Calculated properties

Cs6OsP4 (P63mc) by r2SCAN+rVV10 => calculated bandgap energy 0.00 eV
CsSbBr6 (C2/m) by r2SCAN+rVV10 => energy separation between the two highest valence bands 0.13 eV
melilite-type Sr2ZnGe2OS6 by r2SCAN meta-GGA => ab-plane effective electron mass 0.31 m0, m_e*[001] 0.34 m0
Na3Sr(CO3)(PO4) (P21) by r2SCAN+SOC => spin splitting of the valence band 0.00 meV, conduction-electron spin splitting 0.00 meV